{"compound": "gaseous MoH(cyclo[NSiH2NHSiH2])Cp2", "method": "ωB97X-D3(BJ)", "molecular dipole moment [D]": 3.28}